Computed values

WAl3 [Pmm2], Mn substituting for W, 1 in 8 / DFT (r2SCAN) / substitution energy E_sub -0.14 eV
NbSn₄S₈Se₂ [#164], Cl_Se center, sublattice concentration 1/6 / PBEsol+DMFT / largest long-lived d-shell local moment in the paramagnetic state 0.354 Bohr magnetons / maximum equal-time d-shell moment 1.700 Bohr magnetons
TbPtP [P-6m2], (11-20) surface, 4.1 Å film / PBEsol+SOC / specific surface energy 1.59 J/m2
Cd₄SnSe₅ [#12], neutral V_Cd center (site 1 of 2), 30 atoms per supercell / DFT (r2SCAN) / mean outward displacement of first-shell atoms from the defect site 0.116 angstrom / largest displacement of a host atom 0.150 angstrom
Co2RhNi2Al5 [Amm2] / DFT (r2SCAN) / ΔEf -0.71 eV per atom
Mg2Zn5Te7 [Imm2] / DSH / calculated largest spacing between adjacent energy levels near the Fermi level 2.786 eV / calculated highest occupied to lowest unoccupied eigenvalue gap 2.786 eV
SrMoF6 [R-3] / hybrid DFT (HSE06) / average DOS within approximately ±0.4 eV of the Fermi level 0.000 states/eV per atom / maximum site-projected spin moment 1.288 Bohr magnetons
InAlAsSb [#31], (110) face, 7.5 Å slab / optB86b-vdW (remark: doubtful: it includes the strain energy of another functional's geometry) / specific surface energy 0.58 J/m2
SnGe₂Se₂Te [#36] / DFT (PBEsol) / mean atomic volume 26.4 Å³ per atom
RhSbS3, sheet / hybrid DFT (HSE06) / calculated largest spacing between adjacent energy levels near the Fermi level 1.082 eV / calculated highest occupied to lowest unoccupied eigenvalue gap 1.082 eV
TiPdAl [P63/mmc], (10-10) surface, 7.7 Å film / r2SCAN+SOC (remark: doubtful: it includes the strain energy of another functional's geometry) / specific surface energy 2.04 J/m2
CaCuSn [Pnma], neutral Ca interstitial, 24-atom cell, from the pure elements / hybrid DFT (HSE06) (remark: doubtful: it includes the strain energy of another functional's geometry) / defect formation enthalpy ΔHf 2.80 eV
Mg₃Rh₂PdIn₃ [#189], neutral Mg_In center, 27-site supercell, all Δμ = 0 relative to the elemental phases / DFT (PBEsol) / defect formation enthalpy ΔHf 0.08 eV
HfTiInAl [I4/mmm] / HISS / calculated bandgap 0.00 eV
Mo₄Co₄GeSi₃ [#5], Al_Si center (site 1 of 2), sublattice concentration 1/9 / DFT (PBEsol) / substitution energy E_sub 0.34 eV
Hf₄S₂Se₅Te [#6], As_Se center (site 4 of 5), sublattice concentration 1/20 / SevenNet-0+D3(BJ) (machine-learned potential) / substitution energy E_sub 1.69 eV